{"formula": "LiPF6·3H2O", "sg": "P6_3mc", "case": "(11-22)-oriented surface", "xc": "r2SCAN+rVV10", "surface energy [J/m2]": 0.24}
{"formula": "cotunnite-type BaCl2", "case": "(010)-oriented surface", "xc": "r2SCAN+rVV10", "surface energy [J/m2]": 0.45}
{"formula": "TlTeS", "sg": "P1", "case": "(100) surface", "xc": "r2SCAN+rVV10", "surface energy [J/m2]": 0.35}
{"formula": "WMoB", "sg": "Fmmm", "case": "(101) surface", "xc": "PBEsol", "surface energy [J/m2]": 3.60}
{"formula": "Hf2Ni", "sg": "I4/mcm", "case": "(211)-oriented surface, non-spin-polarized", "xc": "r²SCAN", "surface energy [J/m2]": 2.02}
{"formula": "LiSi2N3", "sg": "Cmc2_1", "case": "(010)-oriented surface", "xc": "r²SCAN", "surface energy [J/m2]": 2.12}
{"formula": "YScSb", "sg": "P4/nmm", "case": "(001)-oriented surface", "xc": "r2SCAN+rVV10", "surface energy [J/m2]": 1.00}
{"formula": "NaBaY(BO3)2", "sg": "R-3", "case": "(10-17)-oriented surface", "xc": "r²SCAN", "surface energy [J/m2]": 0.87}
{"formula": "LiCuCO3", "sg": "Ibca", "case": "(010) surface", "xc": "r²SCAN", "remark": "may be polar", "surface energy [J/m2]": 0.70}
{"formula": "half-Heusler TiPtSn", "sg": "F-43m", "case": "(331) surface", "xc": "r2SCAN+rVV10", "remark": "may be polar", "surface energy [J/m2]": 2.13}
{"formula": "FeVO4", "sg": "Cmcm", "case": "(001) surface", "xc": "r²SCAN", "surface energy [J/m2]": 0.67}
{"formula": "Ru2Ge3", "sg": "P-4c2", "case": "(112) surface", "xc": "r²SCAN", "surface energy [J/m2]": 1.77}